Calculated properties

Sr4SnN4 (space group P-1) by r²SCAN -> distance to the next valence band 0.06 eV
RbY(SO4)2 (space group P2/c) by r²SCAN -> distance to the next valence band 0.00 eV
CsAcO2 (space group P63/mmc) by r²SCAN -> distance to the next valence band 0.00 eV
Ca(SCN)2·2H2O (space group Pnma) by r2SCAN+rVV10 -> distance to the next valence band 0.00 eV